Within r2SCAN with semicore states, a Ga atom (bonded to 4 O at 1.84 to 1.91 Å) in a-In–Ga–Zn–O with cation ratio In:Ga:Zn = 4:2:3 (defect-free, quenched sample 2) (remark: such values missed their lab check; a learned potential made the glass) is found to have a nuclear quadrupole coupling constant C_Q of ⁷¹Ga of 20.3 MHz.
Within LDA, the rutile modification of TiO2 ((001) film at +0.5% biaxial strain, space group P42/mnm, the ideal rutile cell's axes a ≤ b) (remark: the same calculation in r2SCAN+rVV10 missed its lab check; r2SCAN+rVV10 missed a lab check of how strain shifts anatase's soft mode; undoped rutile TiO2 comes out much too soft) is found to have a soft-mode frequency along the a axis of 119 1/cm, a soft phonon frequency for polarization along b of 119 1/cm, a soft TO mode frequency for E ∥ c of 112 1/cm, a soft-mode fraction of the ionic dielectric constant along a of 0.98, a soft-mode fraction of the ionic dielectric constant along b of 0.98 and a soft-mode share of the c-axis lattice permittivity of 1.
The 14 non-hydroxyl O atoms (those within 4 Å of the defect) at interstitial H (charge +1; as a hydroxyl; nearest metals Zn at 2.2 Å, Zn at 2.4 Å, In at 2.5 Å, Ga at 2.7 Å and Ga at 2.8 Å) in glassy InGaZnO4 was studied in r²SCAN (remark: not checked against measurements; a learned potential made the glass; without the cell's charged background, about 0.2 eV higher per unit of positive charge), where its average initial-state O 1s BE shift vs. the same atoms in the defect-free cell equals 0.06 eV.
Within r2SCAN-D4//ωB97X-D3(BJ), the gas-phase dissociative ionization e⁻ + TiF3Cl → TiF3 + Cl⁺ + 2 e⁻ (remark: not checked against measurements) is found to have a thermodynamic energy threshold E_thr at 0 K of 17.41 eV.
Al substituting for Ru at the Σ5 (210)[001] symmetric tilt grain boundary in CsCl-type RuAl (most stable site, one antisite atom per 1.19 nm²) was studied in r²SCAN, where its shortest Al-Ru bond length at the antisite atom equals 2.47 Å, its shortest Al-Al bond length at the antisite atom equals 2.56 Å and its Voronoi atomic volume of the antisite Al atom equals 14.7 Å3.
Within LAK + Boltzmann transport with a constant mean free path, HfCo6Ge6 [P6/mmm] (r2SCAN structure) (remark: the same calculation in r2SCAN missed its lab check; so anisotropic that a polycrystal's value can lie far from the mean) is found to have an ordinary Hall effect (OHE) coefficient in a weak a-axis magnetic field at 295 K (negative for electrons) of 0.550 ×10⁻¹⁰ m³/C, an ordinary weak-field Hall coefficient at 295 K with the field along the c axis (negative for electron-like carriers) of 4.24 ×10⁻¹⁰ m³/C and a directionally averaged low-field Hall coefficient R_0 at T = 295 K of 1.78 ×10⁻¹⁰ m³/C.
Within transition-state theory on r2SCAN+rVV10, the reaction CH3O3S* + H2O → MeSO3H + OH* at a full inhibitor layer of methanesulfonic acid (bound by MeSO3H + NH2* → CH3SO3* + NH3; 3.4 per nm²) on a-Si3N4 with an areal density of 4.3 per nm² for NH2 and 4.3 per nm² for NH (1.16 nm² cell, gas at 10 Pa) (remark: this method missed its lab check on layers' densities and losses; its edge-sharing tetrahedra may be unusually reactive; one patch of a glass that a learned potential made; the loss may only thin the layer; the slab has a lower form) is found to have a log10(net TOF / s⁻¹) at 150 °C, without competing reactions of -13.0, a log10(net TOF / s⁻¹) at 250 °C, without competing reactions of -10.4, a log10(net TOF / s⁻¹) at 350 °C, without competing reactions of -8.6 and a log10(net TOF / s⁻¹) at 450 °C, without competing reactions of -7.3.
the first intermediate in the aqueous oxidation of the Si-Ge bond of SiH(GeH3)(OH)-GeH3 (a cluster model of SiGe) by peracetic acid (3 further explicit waters, etchant at 1 mol/L, multistep oxidation; at this point: adduct) was studied in B3LYP-D4/C-PCM, where its interatomic distance r(Si-Ge) for the bond to the departing group equals 2.425 Å.
Within r²SCAN, an unsupported (110) film with a thickness of 4.04 nm, made of wolfram [Im-3m] (18 atomic layers, 300 K, current along [1-1-1], by projection on atomic spheres) is found to have a proportion of conductance from surface states in the ballistic limit (weight within 5 Å of the surface exceeding 75%) of 16 %.
Within optB88-vdW//rev-vdW-DF2, SiCl3CH2CHCH2* → CH2CHCH2* + SiCl3* on Ni-terminated δ-Ni2Si(100) (b < a < c) (remark: not checked against measurements) is found to have a ΔE of reaction with adsorbates at infinite separation of -0.63 eV.
Within rev-vdW-DF2, SiHMe3 adsorbed on bare C54-TiSi2(001) (coverage 0.64 per nm², intact) (remark: not checked against measurements; the thin slab distorts; the surface is metastable, as it has a lower form; at best metastable, as a reacted form is lower in r2SCAN+rVV10) is found to have an E_ads (negative for stable adsorption) of -0.87 eV.
Within LC-ωPBE-D3(BJ)/SMD//B3LYP-D4, the aqueous cleavage of the Si-Si bond of Si(SiH3)2(OH)-SiH3 (a cluster model of silicon) by H3PO4 (3 further explicit waters, etchant at 1 mol/L, direct path with no adduct) (remark: this method missed its lab check; the change with temperature is unreliable) is found to have a log10(k_Eyring/s⁻¹) per bond at 80 °C with 1 mol/L etchant of -8.9 and a log10(k_Eyring/s⁻¹) per bond at 160 °C with 1 mol/L etchant of -7.0.
Within RPBE//rev-vdW-DF2, SiH3I on the (111) surface of copper (remark: the same calculation in rev-vdW-DF2 missed its lab check) is found to have an adsorption energy (negative values indicate binding) of 0.35 eV and a ΔE_f (vs. SiH4(g), HI(g), H2(g)) of -0.26 eV.
the formation of Cu(SiH2Cl) from CuCl and SiH2 via gas-phase insertion was studied in PW6B95-D3(BJ)//ωB97X-D3(BJ) (remark: the same calculation in ωB97M-V missed its lab check on transition metals' reaction enthalpies), where its 298 K reaction enthalpy equals -263.1 kJ mol⁻¹.
the aqueous equilibrium [ZnF3(H2O)2]⁻ + F⁻ ⇌ [ZnF4]²⁻ + 2 H2O was studied in ωB97M-V/SMD//B3LYP-D4 with 12 explicit outer waters (remark: this method missed its lab check; the method's mean absolute error on like measurements is 1.8 log units), where its log stability constant (log₁₀ K) at 25 °C equals -3.7 and its ΔG° of reaction at 25 °C equals 21.4 kJ mol⁻¹.
Within r2SCAN on HSE06 geometries, a nearest-neighbor V_C–B_C pair in cubic diamond (carbon) (charge 0, spin 1/2, about Cs symmetry, nucleus: C with 4 C at 1.50 to 1.56 Å, 1.5 Å from the atom with the most spin, mean of 2 alike) (remark: may be spin-contaminated; in a test radical the isotropic part was over 25% off the all-electron value) is found to have a ¹³C isotropic hyperfine parameter a_iso of -15.6 MHz and an anisotropic ¹³C HFC A_aniso (A∥ = A_iso + 2A_aniso) of 1.18 MHz.
the fourth transition state in the aqueous cleavage of the Si-N bond of Si(NH2)3-NHSiF3 (a cluster model of silicon nitride) by HF (3 further explicit waters, etchant at 1 mol/L, associative path; at this point: Si-N breaks) was studied in ωB97M-V/SMD//B3LYP-D4, where its Si–N(leaving group) Wiberg bond index equals 0.07, its IAO net charge q(Si) of the central atom equals 1.85 e and its IAO charge on the leaving N equals -1.25 e.
Within r²SCAN, w-Al0.75Sc0.25N with 18.8% Hf and 6.25% compensating vacancies on the cation sublattice (stress-free, one quasi-random Al24Sc12Hf9N48 cell, single domain) (remark: the same calculation in r2SCAN+rVV10 missed its lab check) is found to have a d33 of 51.4 pm/V, a d31 of -16.9 pm/V, a d15 of -0.2 pm/V and a d33,f (clamped film, along c) of 24.30 pm/V.
Sb_Al in aluminium arsenide (neutral, 1e20 defects/cm³) was studied in PBEsol (partly with r2SCAN force constants) + T-matrix and Boltzmann transport (remark: the same calculation in r2SCAN missed its lab check; from a small supercell, whose images affect the defect strongly), where its drop in κ_lat at T = 300 K equals 71 % and its 1/κ_defective − 1/κ_pristine at 300 K equals 34 m K/kW.
a free-standing (110) slab of tetragonal (P42/nmc) Hf0.5Zr0.5O2 with 6 cation layers (indexed on a 3.6 × 3.6 × 5.2 Å cell, Hf and Zr in alternate planes, with 1 NH3 taken up on each face per 26 Å² cell) was studied in r2SCAN on r2SCAN+rVV10 geometries (remark: not checked against measurements), where its bulk energy difference ΔE, parent phase minus monoclinic (P21/c) phase equals 114.1 meV per cation.
Within r2SCAN+rVV10 on rescaled rev-vdW-DF2 geometries, one Mg atom filling a single Al vacancy 4.3 Å beneath the Al/Rh-terminated (110) facet of RhAl (remark: the same calculation in rev-vdW-DF2 missed its lab check on pure metals) is found to have a Mg-for-Al substitution energy vs. solid magnesium and aluminum of 0.86 eV.
Within RPBE//r2SCAN+rVV10, the reaction 1/2 S2(g) → S(surface) on initially bare Ni(100), after adsorbing 1.0 S per nm² (0.96 nm² cell) (remark: r2SCAN+rVV10 missed its lab check) is found to have a mean ΔE_rxn from zero up to this coverage of -3.05 eV.
Within r2SCAN-D4/SMD//B3LYP-D4, the aqueous cleavage of the Si-N bond of Si(NH2)2(OH)-NHSiH3 (a cluster model of silicon nitride) by HO2⁻ (keeping its O-O bond) (3 further explicit waters, etchant at 1 mol/L, associative path) (remark: this method missed its lab check) is found to have a free energy of the pre-reaction complex with respect to the isolated reactants at 25 °C of -7.4 kJ mol⁻¹, a G_rel of the 1st TS (forming Si–O bond, 25 °C, zero at separated reactants) of 35.5 kJ mol⁻¹, a Gibbs free energy of the first intermediate (adduct) relative to the separated reactants at 25 °C of -9.6 kJ mol⁻¹, a Gibbs free energy change from the separated reactants to the second intermediate, an adduct, at 25 °C of 19.1 kJ mol⁻¹, a relative Gibbs energy of TS3 (Si-N scission, 25 °C, separated reactants = 0) of 33.0 kJ mol⁻¹ and a G(product complex) − G(separated reactants) at 25 °C of -18.5 kJ mol⁻¹.
Within rev-vdW-DF2, the reaction Al(Me-amd)* → Al* + Me-amd* on Al/Ni-terminated NiAl(110) (Me-amd: N,N'-dimethylacetamidinate) (remark: the saddle has no imaginary mode on a rigid slab; DFT didn't follow the whole path) is found to have a d_TS(Al-N), breaking bond of 3.30 Å, a q_ads(TS), net Bader charge of -0.28 e and a zero-point vibrational energy correction to the forward reaction barrier of 0.00 eV.
La-doped wurtzite GaN with La on 8.33% of cation sites ((0001) film at +1% biaxial strain, one quasi-random Ga44La4N48 cell) was studied in r²SCAN (remark: not checked against measurements), where its ε_11^S (static, ⊥ c) equals 11.54 and its static relative permittivity ε_r along c at constant strain equals 12.67.
CH3OH* on Co/Si-terminated CoSi2(110) was studied in r2SCAN+rVV10//rev-vdW-DF2 (remark: the same calculation in rev-vdW-DF2 missed its lab check), where its adsorption energy (negative values indicate binding) equals -0.79 eV and its ΔE_f (vs. CH4(g), H2O(g), H2(g)) equals 0.49 eV.
Within harmonic transition-state theory on RPBE//rev-vdW-DF2, the surface reaction SiF2N(CH3)2_ads → N(CH3)2_ads + SiF2_ads on NbSi2(10-12), Si termination is found to have a log10(k_f/s⁻¹) at 200 °C of 3.9, a log10(k_f/s⁻¹) at 300 °C of 5.7, a log10(k_f/s⁻¹) at 400 °C of 6.9 and a log10 of the backward rate constant in site⁻¹ s⁻¹ at 300 °C and unit coverages of 8.2.
Co(CH3N(CH3)CH2CHN(CH3)CH3)Cl adsorbed on Co(0001) was studied in rev-vdW-DF2, where its C-H bond length of the adsorbed species equals 1.15 Å, its intra-adsorbate C–C bond length equals 1.54 Å, its Co-N bond length of the adsorbed species equals 2.07 Å and its Co-Cl bond length of the adsorbed species equals 2.27 Å.
The initial uptake of MoO2Cl2 after the inhibitor butanethiol (100 Pa; a full layer wherever it stays) on TiN(111), with a full layer of NH in the places of the next N versus amorphous HfO2 with 6.7 OH per nm² (precursor at 10 Pa) was studied in transition-state theory on optB88-vdW//r2SCAN+rVV10 (no better than guessing on published processes) (remark: r2SCAN+rVV10 missed its lab check on sticking probabilities; first steps on ideal surfaces, not a film's selectivity; one patch of a glass that a learned potential made; the limits are for a further step that takes 1 s or no time; this approach missed its lab check on selectivity), where its lower limit of log10 of the uptake rate on NH-covered TiN over that on HfO2 (250 °C) equals -6.2 and its upper limit of log10 of the uptake rate on NH-covered TiN over that on HfO2 (250 °C) equals 0.9.
the transformation of HF plus SiH2(OH)(SiH2OH) into SiH2F(OH) plus SiH3(OH) under aqueous conditions (undissociated molecules at 1 mol/L in pure water, no explicit solvent) was studied in PBE0-D3(BJ)/SMD//B3LYP-D4 (remark: checked against only a few measurements; the continuum hydrates HF too weakly), where its Gibbs free energy of reaction at 25 °C equals -139.7 kJ mol⁻¹.
the reaction MoBr4(g) + 8 SiH2Cl2(g) → MoSi2(s) + 4 SiCl4(g) + 2 SiBr2(g) + 8 H2(g) was studied in RPBE//rev-vdW-DF2 (remark: this method missed its lab check, putting depositions too far uphill), where its ΔE_el for the reaction equals -0.23 eV, its Gibbs free energy change at 200 °C for gaseous reactants and products each at 1 bar equals -2.57 eV, its Gibbs free energy change at 300 °C for gaseous reactants and products each at 1 bar equals -2.97 eV and its Gibbs free energy change at 400 °C for gaseous reactants and products each at 1 bar equals -3.39 eV.
Within HSE06 + one-dimensional multiphonon theory, C_i in 4H-carborundum (net spin 1 μB at charge +1 and 2 μB at charge 0) (remark: the spin is unsure; other routes probably dominate; such values missed their lab check badly, and real capture can be far faster) is found to have a σ_n(T = 300 K) for direct multiphonon capture of an electron at a defect of charge +1 of 2.6e-18 cm², a σ_n(T = 150 K) for direct multiphonon capture of an electron at a defect of charge +1 of 3e-18 cm², a σ_n(T = 450 K) for direct multiphonon capture of an electron at a defect of charge +1 of 4.1e-18 cm², an electron capture coefficient C_n at 300 K by direct multiphonon capture, initial charge state +1 of 5.1e-11 cm³/s and an E_a of the electron capture cross section around 300 K, defect initially in charge state +1 of 0.01 eV.